Computed values

r²SCAN gives an As vacancy near the interface of Al2O3 on Ga-terminated GaAs(001) (7.6 Å into the GaAs from interface 1, the upper cation-terminated (001) face of GaAs against Al2O3, at a site bonded to 4 Ga) (remark: one site in one model; one charge is only metastable; the defect moves or rebonds away from this site; not converged with the cell's size; the same calculation in HSE06 missed its lab check) a (-1/-2) charge transition level above the VBM of GaAs of 0.86 eV.

TASK predicts that oxygen vacancy near the HfO₂/GaAs(110) interface (4.2 Å inside the amorphous HfO₂ layer from interface 1, the top (110) GaAs face, 4 Hf neighbours bonded) (remark: one site in one model; the glass itself may hold the carrier; the defect moves or rebonds away from this site; includes a wider rearrangement of the stack; a lower structure may be missing; the same calculation in HSE06 missed its lab check) has a (+2/0) charge transition level above the VBM of GaAs of 1.45 eV.